Calculated properties

1. B0.5N0.5 glass (2.152 g/cm3): r²SCAN with HSE06's shift (remark: a learned potential made the glass; this method failed a lab check: refractive index) refractive index n at λ = 633 nm 1.967
2. Zn0.55Ge0.3Sn0.15O1.45 glass: r²SCAN with HSE06's shift (remark: a learned potential made the glass) refractive index n at λ = 633 nm 1.931
3. Zn0.55Si0.3Ga0.15O1.375 glass: r²SCAN with HSE06's shift (remark: a learned potential made the glass) refractive index n at λ = 633 nm 1.763
4. Zn0.72Mg0.15Sn0.13O1.13 glass: r²SCAN with HSE06's shift (remark: a learned potential made the glass) refractive index n at λ = 633 nm 2.015
5. amorphous B46N46H8 at 2.595 g/cm³: r²SCAN with HSE06's shift (remark: a learned potential made the glass; this method failed a lab check: refractive index) refractive index n at λ = 633 nm 2.126
6. C0.38N0.36Si0.26 glass (2.742 g/cm3): r²SCAN with HSE06's shift (remark: a learned potential made the glass; this method failed a lab check: refractive index) refractive index n at λ = 633 nm 2.606
7. B–C–H glass (37 at.% B, 31 at.% C and 32 at.% H, 2.208 g/cm3): r²SCAN with HSE06's shift (remark: a learned potential made the glass; this method failed a lab check: refractive index) refractive index n at λ = 633 nm 2.850
8. amorphous H42B25N21C12 at 1.959 g/cm³: r²SCAN with HSE06's shift (remark: a learned potential made the glass; this method failed a lab check: refractive index) refractive index n at λ = 633 nm 1.983
9. B0.54N0.36Si0.1 glass (2.648 g/cm3): r²SCAN with HSE06's shift (remark: a learned potential made the glass; this method failed a lab check: refractive index) refractive index n at λ = 633 nm 2.751
10. B–N–H glass (37 at.% B, 31 at.% N and 32 at.% H, 2.618 g/cm3): r²SCAN with HSE06's shift (remark: a learned potential made the glass; this method failed a lab check: refractive index) refractive index n at λ = 633 nm 2.200
11. amorphous Zr50Bi35Nb15 oxide: r²SCAN with HSE06's shift (remark: a learned potential made the glass) refractive index n at λ = 633 nm 2.297
12. B–N–H glass (38 at.% B, 38 at.% N and 24 at.% H, 3.210 g/cm3): r²SCAN with HSE06's shift (remark: a learned potential made the glass; this method failed a lab check: refractive index) refractive index n at λ = 633 nm 2.195
13. amorphous H50C27Si17O6 at 2.084 g/cm³: r²SCAN with HSE06's shift (remark: a learned potential made the glass; this method failed a lab check: refractive index) refractive index n at λ = 633 nm 1.971
14. Si–C–N–H glass (28 at.% Si, 57 at.% C, 7 at.% N and 8 at.% H, 2.716 g/cm3): r²SCAN with HSE06's shift (remark: a learned potential made the glass; this method failed a lab check: refractive index) refractive index n at λ = 633 nm 2.981
15. amorphous Ga52Al26Zn16In6 oxide: r²SCAN with HSE06's shift (remark: a learned potential made the glass) refractive index n at λ = 633 nm 1.841
16. Si0.15C0.25O0.1H0.5 glass (1.944 g/cm3): r²SCAN with HSE06's shift (remark: a learned potential made the glass; this method failed a lab check: refractive index) refractive index n at λ = 633 nm 1.825
17. C0.55B0.3N0.1Si0.05 glass (2.937 g/cm3): r²SCAN with HSE06's shift (remark: a learned potential made the glass; this method failed a lab check: refractive index) refractive index n at λ = 633 nm 2.819
18. Sn0.68In0.32O1.84 glass: r²SCAN with HSE06's shift (remark: a learned potential made the glass) refractive index n at λ = 633 nm 2.096
19. Zn0.52In0.48O1.24 glass: r²SCAN with HSE06's shift (remark: a learned potential made the glass) refractive index n at λ = 633 nm 2.188
20. N0.5B0.34Si0.16 glass (3.116 g/cm3): r²SCAN with HSE06's shift (remark: a learned potential made the glass; this method failed a lab check: refractive index) refractive index n at λ = 633 nm 2.300
21. Si0.62N0.38 glass (2.305 g/cm3): r²SCAN with HSE06's shift (remark: a learned potential made the glass; this method failed a lab check: refractive index) refractive index n at λ = 633 nm 3.051
22. Zn0.51Al0.2Si0.19Sn0.1O1.39 glass: r²SCAN with HSE06's shift (remark: a learned potential made the glass) refractive index n at λ = 633 nm 1.781
23. B0.5N0.4C0.1 glass (2.961 g/cm3): r²SCAN with HSE06's shift (remark: a learned potential made the glass; this method failed a lab check: refractive index) refractive index n at λ = 633 nm 2.453
24. B0.55C0.28N0.17 glass (2.530 g/cm3): r²SCAN with HSE06's shift (remark: a learned potential made the glass; this method failed a lab check: refractive index) refractive index n at λ = 633 nm 2.708